Simulation summary

compound & symmetry & theory & result \\
\hline
FrNaS & P4/nmm & r2SCAN+rVV10 & mean Fr Bader volume 42.1 Å³; mean Na Bader volume 9.6 Å³; mean S Bader volume 40.2 Å³ \\
trigonal Cs$_3$SrCd$_2$F$_9$ & P$\bar{3}$m1, trigonal & r²SCAN & mean Cs Bader volume 33.4 Å³; mean Sr Bader volume 16.2 Å³; mean Cd Bader volume 14.0 Å³; mean F Bader volume 15.7 Å³ \\
triclinic RbPuSn$_2$Br$_8$ & P$\bar{1}$, triclinic & r2SCAN+U & mean Rb Bader volume 29.2 Å³; mean Pu Bader volume 21.9 Å³; mean Sn Bader volume 27.1 Å³; mean Br Bader volume 41.6 Å³ \\
orthorhombic FrCoFeF$_6$ & Imma, orthorhombic & r2SCAN+U & mean Fr Bader volume 41.5 Å³; mean Co Bader volume 9.0 Å³; mean Fe Bader volume 7.2 Å³; mean F Bader volume 14.5 Å³ \\
tetragonal SrBePF & P4/nmm, tetragonal & r²SCAN & mean Sr Bader volume 16.7 Å³; mean Be Bader volume 2.5 Å³; mean P Bader volume 32.9 Å³; mean F Bader volume 13.3 Å³ \\
FrRu₂O₈ & R3̄m & r²SCAN & mean Fr Bader volume 36.9 Å³; mean Ru Bader volume 11.6 Å³; mean O Bader volume 18.2 Å³ \\
trigonal Ba$_2$Sr$_3$CaMg$_2$Si$_4$O$_{16}$ & P3m1, trigonal & r²SCAN & mean Ba Bader volume 22.6 Å³; mean Sr Bader volume 15.7 Å³; mean Ca Bader volume 12.5 Å³; mean Mg Bader volume 4.5 Å³; mean Si Bader volume 2.8 Å³; mean O Bader volume 14.8 Å³ \\
CaMn5I12 & C2/m & r2SCAN+U+rVV10 & mean Ca Bader volume 14.0 Å³; mean Mn Bader volume 13.7 Å³; mean I Bader volume 45.5 Å³ \\